DFT results

tetragonal Ca2MgHg4Ga3 [P-4m2] by PET-OMat-S (machine-learned potential) → single-crystal elastic constant C11 39.53 GPa, single-crystal elastic constant C12 48.24 GPa, single-crystal elastic constant C13 38.10 GPa, single-crystal elastic constant C33 48.27 GPa, single-crystal elastic constant C44 10.43 GPa